When decohesion at a (111) layer of zinc atoms substituting for copper in Cu in Fm-3m, no. 225 (zinc sheet concentration 4.52/nm², equivalent to 1 in every 4 primitive planar cells, neutral supercell, split at an interlayer distance of 2.06 Å) is calculated with RPBE on rescaled r2SCAN geometries (remark: not checked against measurements), the change in work of separation per Zn solute atom vs. the undoped crystal, without surface relaxation is -0.20 eV, the ideal cleavage strength (rigid separation, estimated at the opening where the r2SCAN stress peaks) is 16.2 GPa and the peak traction change Δσ_max/σ_max,0 relative to the pure crystal (estimated at the r²SCAN peak opening) is -6.5 %.

When cleavage through a sheet of Zn on Co sites in the (0001) plane of Co in P63/mmc (4.78 Zn per nm² or 1 per 4 primitive cells of the plane, neutral cell, cut between atomic planes 1.98 Å apart) is calculated with r2SCAN+rVV10 on rescaled PBEsol geometries (remark: not checked against measurements), the change in work of separation per Zn solute atom vs. the undoped crystal, without surface relaxation is -0.65 eV, the critical cleavage stress σc for rigid separation, estimated at the PBEsol peak-stress opening is 33.2 GPa and the relative shift of the maximum traction from the pure-crystal value, estimated at the opening of maximum traction in PBEsol is -10.0 %.

We ran DFT-r2SCAN on cleavage through a sheet of Zn on Al sites in the (111) plane of Al in Fm-3m (3.63 Zn per nm² or 1 per 4 primitive cells of the plane, neutral cell, cut between atomic planes 2.30 Å apart) (remark: not checked against measurements) and found that its change in work of separation per Zn solute atom vs. the undoped crystal, without surface relaxation is -0.09 eV, its peak tensile stress in unrelaxed cleavage is 13.2 GPa and its relative change in peak traction with respect to the pure crystal is -2.8 %.